Simulation summary

Q: What does r²SCAN give for a neutral vacant aluminum site (Vac$_{Al}$) in In$_{5}$Al (Cmmm, No. 65) (36-atom cell)?
A: The density of states within about 0.4 eV of the Fermi level is 0.440 states/eV per atom.

Q: What does LDA give for the (111) surface of Mg3Ga (Pm-3m) (5.0 Å film)?
A: The work function is 4.1 eV.

Task: estimate the HSE06 result for the (010) surface plane of PbSnSSe (Cm, No. 8) (8.5 Å film).
Answer: calculated smallest direct gap 1.676 eV

Task: estimate the rVV10 result for a sheet of InSbSe (Pm, No. 6) (2 layers).
Answer: calculated band gap 0.7 eV

Task: estimate the HSE12s result for the (11$\bar{2}$0) surface plane of SrPt$_{2}$Si (P6$_{2}$22, No. 180) (4.1 Å film) (remark: doubtful: it includes the strain energy of another functional's geometry).
Answer: surface energy 1.2 J/m2

Q: What does PBEsol give for Rb2K2OBr2 (I4/mmm)?
A: The volume is 32 Å³/atom.

Task: estimate the PBEsol result for Bi₂CeLi₃ (P3̄m1, No. 164).
Answer: formation energy -0.7 eV/atom

Task: estimate the PBEsol result for Ti3Pt2NiSi3 (Imm2) (remark: without LO-TO splitting).
Answer: highest zone-center phonon frequency 384 cm-1